According to PBEsol, the (11-20) face of LiNbS3 [R3c, No. 161] (6.3 Å thin film) has an ionization energy of 6.1 eV.
According to vdW-DF-cx, WMo3N4 [P-6m2, No. 187] has a density of states within about 0.4 eV of the Fermi level of 0.388 states/eV per atom.
At the PBE+D4 level, the (110) face of Li3Ag2 [P4/mmm, No. 123] (8.9 Å thin film) (remark: doubtful) shows a density of states within about 0.2 eV of the Fermi level of 0.319 states/eV per atom.
According to HSE06@PBE, the (110) face of zinc-blende BP (11.3 Å thin film) has an ionization energy of 6.0 eV.
According to PBEsol, the (010) face of PdAuSn8 [C222, No. 21] (11.6 Å thin film) has a work function of 4.1 eV.
According to SevenNet-l3i5 (machine-learned potential), ZnCd2Mn3Te6 [P312, No. 149] (remark: not the ground state; doubtful: the cell and its end members may not have kept one structure) has an energy of mixing from CdMnTe2 and ZnMnTe2 in the P312 structure of 17.06 meV/atom.
According to r2SCAN, a neutral P vacancy in marcasite-type RuP2 [Pnnm] (24-atom cell, Ru-rich) has a defect formation energy of 2.5 eV.
At the r2SCAN level, KTiZr2O6 [Amm2, No. 38] (remark: doubtful) shows a density of states within about 0.4 eV of the Fermi level of 0.251 states/eV per atom and a spin polarisation near the Fermi level of 71.59 %.